Computed values

Task: estimate the MACE-MPA-0 (machine-learned potential) result for the (001) surface of FePTe [P21/c] (8.2 Å film).
Answer: E$_{surf}$ 0.8 J/m^2

Task: estimate the optB86b-vdW result for the (100) surface of SrMg$_{2}$PtGe [I4mm] (6.6 Å film) (remark: doubtful: it includes the strain energy of another functional's geometry).
Answer: E$_{surf}$ 1.2 J/m^2

Task: estimate the MACE-MPA-0 (machine-learned potential) result for the (100) surface of Cu$_{2}$NiAsS$_{4}$ [I$\bar{4}$2m] (10.4 Å film).
Answer: E$_{surf}$ 0.4 J/m^2

Q: What does HSE06 give for the (110) surface of TiTaWAl [F$\bar{4}$3m] (4.5 Å film) (remark: doubtful: it includes the strain energy of another functional's geometry)?
A: The E$_{surf}$ is 2.6 J/m^2.

Task: estimate the mBEEF result for the (100) surface of Ti2Ir [I4/mmm] (4.6 Å film) (remark: doubtful: it includes the strain energy of another functional's geometry).
Answer: E$_{surf}$ 2.9 J/m^2

Q: What does r2SCAN give for the (101) surface of TaNb4Ga3 [I4/mcm] (6.8 Å film)?
A: The E$_{surf}$ is 2.3 J/m^2.

Task: estimate the PBEsol result for the (110) surface of BaSn2Te3 [Pmc21] (8.2 Å film).
Answer: E$_{surf}$ 0.4 J/m^2

Task: estimate the PBEsol result for the (010) surface of Cs2NaVO4 [P21/m] (6.1 Å film).
Answer: E$_{surf}$ 0.3 J/m^2

Q: What does LDA give for the (010) surface of Tl$_{2}$ZrSe$_{3}$ [P2$_{1}$/m] (8.0 Å film) (remark: doubtful: it includes the strain energy of another functional's geometry)?
A: The E$_{surf}$ is 0.4 J/m^2.

Q: What does HSE12s give for the (100) surface of Ta$_{4}$AlSi [I422] (12.4 Å film) (remark: doubtful: it includes the strain energy of another functional's geometry)?
A: The E$_{surf}$ is 3.2 J/m^2.

Q: What does r2SCAN+D4 give for the (11$\bar{2}$0) surface of BaMgAu$_{2}$Al$_{2}$ [P$\bar{3}$m1] (6.7 Å film)?
A: The E$_{surf}$ is 1.0 J/m^2.

Task: estimate the PBEsol result for the (11-20) surface of LaRuCo2 [R3m] (6.2 Å film).
Answer: E$_{surf}$ 1.9 J/m^2

Q: What does PET-OMat-S (machine-learned potential) give for the (101) surface of PtIn$_{2}$ [I4/mcm] (8.5 Å film)?
A: The E$_{surf}$ is 0.6 J/m^2.

Task: estimate the HSE06 result for the (10$\bar{1}$0) surface of CoMoAs$_{2}$ [P6$_{3}$/mmc] (8.9 Å film) (remark: doubtful: it includes the strain energy of another functional's geometry).
Answer: E$_{surf}$ 1.9 J/m^2

Task: estimate the PBEsol result for the (0001) surface of Ir$_{2}$In$_{3}$ [P$\bar{3}$m1] (5.5 Å film).
Answer: E$_{surf}$ 1.2 J/m^2

Task: estimate the r2SCAN+SOC result for the (100) surface of BaCuSeF [P4/nmm] (4.2 Å film) (remark: doubtful: it includes the strain energy of another functional's geometry).
Answer: E$_{surf}$ 0.5 J/m^2